First-principles data

formula	symmetry	system	theory	remark	formation energy [eV]
Mg3CdHg5Zn3S12	P31m	neutral Hg vacancy (site 2 of 3), 24-atom cell, from the pure elements	DFT (PBEsol)	-	2.72
C₅Si₄Sn	R3m, No. 160	neutral carbon-site vacancy (site 2 of 5), pure-element reservoirs, 40-atom supercell	DFT (PBEsol)	-	-0.06
Mo4S5SeTe2	P3m1	neutral Se-on-S antisite (site 5 of 5), 36-atom cell, from the pure elements	SevenNet-0+D3(BJ) (machine-learned potential)	-	0.39
C₃HfNbTa	P3m1, No. 156	neutral carbon-site vacancy (next to 3 Hf and 3 Ta), pure-element reservoirs, 24-atom supercell	DFT-LDA	doubtful: it includes the strain energy of another functional's geometry	1.40
GeSiO4	Cmmm	neutral F interstitial, 24-atom cell, from the pure elements	r2SCAN+rVV10	-	3.79
N₂NbZr	Pmma, No. 51	neutral carbon interstitial, pure-element reservoirs, 32-atom supercell	PET-OMAD-S (machine-learned potential)	-	4.75
Ge₂Se₃Sn₄Te₃	P3m1, No. 156	neutral tin-site vacancy (site 2 of 4), pure-element reservoirs, 36-atom supercell	DFT (PBEsol)	-	0.81
F₁₀NaSb₃	P6₃, No. 173	neutral fluorine-site vacancy (site 2 of 4), pure-element reservoirs, 28-atom supercell	DFT (PBE)	-	4.61
Si₇Sn₅	P3m1, No. 156	neutral fluorine interstitial, 36-atom simulation cell, Sn-rich chemical potentials	SevenNet-l3i5 (machine-learned potential)	-	-2.47
AlGaN₂	P3m1, No. 156	neutral aluminum-site vacancy, pure-element reservoirs, 36-atom supercell	revPBE+D3	doubtful: it includes the strain energy of another functional's geometry	9.60
NaMnSb	P4/nmm	neutral Mn vacancy, 24-atom cell, from the pure elements	DFT (PBEsol)	-	0.78
MgN₄Si₂Zn	Pc, No. 7	neutral nitrogen-site vacancy (site 4 of 4), pure-element reservoirs, 32-atom supercell	DFT (PBE)	-	5.05
AlGaIn₂N₄	Pm, No. 6	neutral interstitial aluminum, pure-element reservoirs, 32-atom supercell	MACE-MPA-0 (machine-learned potential)	-	3.03
AlRu	P4/mmm, No. 123	neutral antisite ruthenium on the aluminum sublattice, biaxially strained by -2.4% in the (001) plane, supercell of 32 atoms, aluminum-rich	AM05	doubtful: it includes the strain energy of another functional's geometry	3.63
GeSi3O8	P2/m	neutral Si-on-Ge antisite, 48-atom cell, from the pure elements	r2SCAN meta-GGA	-	-3.33
HfO₄Si	Cmmm, No. 65	neutral oxygen-site vacancy (next to 1 Si), pure-element reservoirs, 24-atom supercell	MACE-MPA-0 (machine-learned potential)	-	6.52
NiPdSi₄Ti₂	Pm, No. 6	neutral antisite palladium on the silicon sublattice (next to 2 Ni, 1 Pd, 3 Si and 4 Ti), pure-element reservoirs, 32-atom supercell	r2SCAN meta-GGA	doubtful: it includes the strain energy of another functional's geometry	0.15
Si	-	neutral interstitial silicon, pure-element reservoirs, 54-atom supercell	DFT (PBEsol)	doubtful: it includes the strain energy of another functional's geometry	3.03
PdTe	P4₂/m, No. 84	neutral tellurium-site vacancy, 32-atom simulation cell, Te-rich chemical potentials	PET-MAD-S 1.6 (machine-learned potential)	-	2.74
Ba₂MoO₈RuSr₂	Amm2, No. 38	neutral barium-site vacancy (site 1 of 2), pure-element reservoirs, 28-atom supercell	DFT (PBEsol)	doubtful: it includes the strain energy of another functional's geometry	5.59
HfSi₈Ta₂Ti	Pm, No. 6	neutral antisite tantalum on the silicon sublattice (site 3 of 8), pure-element reservoirs, 24-atom supercell	r2SCAN meta-GGA	-	1.49
CdIn₄O₈Zn	F4̄3m, No. 216	neutral interstitial zinc, pure-element reservoirs, 28-atom supercell	DFT (PBEsol)	doubtful	2.36
InO₄ScZn	R3m, No. 160	neutral zinc-site vacancy, pure-element reservoirs, 49-atom supercell	r2SCAN+D3(BJ)	-	6.56
Cd₄SSe₃	P4̄3m, No. 215	neutral antisite sulfur on the selenium sublattice, pure-element reservoirs, 32-atom supercell	PBEsol+D3	doubtful: it includes the strain energy of another functional's geometry	-0.31
orthorhombic CuLa₂O₄	-	neutral copper-site vacancy, pure-element reservoirs, 28-atom supercell	DFT (PBE)	-	0.74
InGaN2	Cm	neutral Ga interstitial, 36-atom cell, from the pure elements	DFT-LDA	doubtful: it includes the strain energy of another functional's geometry	5.22
cubic F₂Sr	-	neutral interstitial fluorine, 24-atom simulation cell, F-rich chemical potentials	optB86b-vdW	doubtful: it includes the strain energy of another functional's geometry	0.42
Nb₃P₄Ta	C2, No. 5	neutral antisite niobium on the tantalum sublattice, pure-element reservoirs, 32-atom supercell	DFT-LDA	doubtful: it includes the strain energy of another functional's geometry	-0.16
Pt₃SSe₄Te	Cm, No. 8	neutral antisite tellurium on the platinum sublattice (next to 2 S and 4 Se), pure-element reservoirs, 27-atom supercell	r2SCAN meta-GGA	doubtful: it includes the strain energy of another functional's geometry	2.02
Ge₂N₄Si	R3m, No. 160	neutral nitrogen-site vacancy (site 3 of 4), pure-element reservoirs, 28-atom supercell	DFT-LDA	doubtful: it includes the strain energy of another functional's geometry	3.13
Cd2SSe	P-4m2	neutral S-on-Se antisite, under +3% of biaxial strain in the (001) plane, 32-atom cell, from the pure elements	DFT (PBE)	doubtful: it includes the strain energy of another functional's geometry	-0.21
NbO	Pm3̄m, No. 221	neutral hydrogen interstitial, 24-atom simulation cell, O-rich chemical potentials	DFT (PBEsol)	-	-0.50